monoclinic Mn₃FeSi₆ in P2 by DFT (r2SCAN) → mean atomic volume 12.6 Å^3/atom